Calculated properties

Q: What does ωB97X-D3(BJ) give for gaseous Si(OMe)3(acac)⁺ (doublet, cation of: (acetylacetonato)trimethoxysilane)?
A: The maximum spin population on one MeO ligand (Hirshfeld) is 0.94 and the net Hirshfeld spin on the acetylacetonate (acac) ligand is 0.00.

Task: estimate the ωB97X-D3(BJ) result for gaseous Ti(OMe)3(OSiMe3)⁻ (doublet, anion of: trimethoxo(trimethylsiloxo)titanium).
Answer: maximum spin population on one MeO ligand (Hirshfeld) 0.04 and Hirshfeld spin population of the OSiMe3 ligand 0.02